{"compound": "clean RuAl(110)", "system": "C atom (bonded to 2 H and 2 C; one of 2 alike) of intact adsorbed (benzene)(1,3-cyclohexadiene)ruthenium, surface coverage 1.00 nm⁻²", "method": "r²SCAN ΔSCF on r²SCAN+rVV10 geometries", "remark": "not checked against measurements; partly dissociated, with a bond stretched by over 18%; at best metastable, as a reacted form is lower", "initial-state part of the C 1s shift (relative to C bonded to 2 H and 2 C in gaseous Ru(C6H6)(chd), after adding the adsorbate-free surface's work function) [eV]": 2.01}
{"compound": "clean TiN(100)", "system": "C atom (in C8H10O2Ru; bonded to 3 C and Ru; one of 2 alike) of the adsorbed product of the step Ru(dmbd)(CO)3 → Ru(dmbd)(CO)2* + CO* (dmbd = 2,3-dimethylbutadiene), surface coverage 0.86 nm⁻²", "method": "r²SCAN ΔSCF on r²SCAN+rVV10 geometries", "remark": "not checked against measurements; the product may have lower forms", "initial-state part of the C 1s shift (relative to C bonded to 3 C and Ru in gaseous Ru(dmbd)(CO)3, after adding the adsorbate-free surface's work function) [eV]": -1.53}
{"compound": "clean Al(111) surface", "system": "C atom (in C6H18HfN3; bonded to 3 H and N; one of 6 alike) of the adsorbed product of the step Hf(NMe2)4 → Hf(NMe2)3* + NMe2*, surface coverage 0.91 nm⁻²", "method": "r²SCAN ΔSCF on r²SCAN+rVV10 geometries", "remark": "not checked against measurements; the product may have lower forms", "C 1s core-level shift in the initial-state approximation, referenced to C bonded to 3 H and N in gaseous tetrakis(dimethylamido)hafnium and vacuum-aligned by adding the adsorbate-free surface's work function [eV]": 0.80}